Computed values

With PBEsol0, we obtain for AuInGeSe2S2 [C2] a calculated lowest direct band-gap energy E_dir of 2.317 eV.